Formula & System & Theory & Remark & Bader atomic charge q(Ta) in the electronic ground state [e] & Bader atomic charge q(Ta) in the core-hole final state, hole charge counted [e] \\
\hline
clean, distorted cubic TaN(100) surface & surface Ta atom (bonded to 4 N, and to Cl of the adsorbate; 0.1 Å above the adsorbate-free surface's top heavy atom) beside reacted SiCl2 (split into ClSi (on N and Ta) and Cl (on Ta)), adsorbed at an areal density of 0.65/nm² & r2SCAN on r2SCAN+rVV10 geometries & the thin slab distorts; the surface is metastable, as it has a lower form; includes a rearrangement of the slab; other products may be lower & 2.12 & 1.64 \\
clean Ta(110) surface & surface Ta atom (bonded to 10 Ta, and to 2 C and Mo of the adsorbate; level with the adsorbate-free surface's top heavy atom; one of 2 alike) beside intact adsorbed Mo(CO)6, adsorbed at an areal density of 0.81/nm² & r2SCAN on r2SCAN+rVV10 geometries & - & 0.76 & -0.01 \\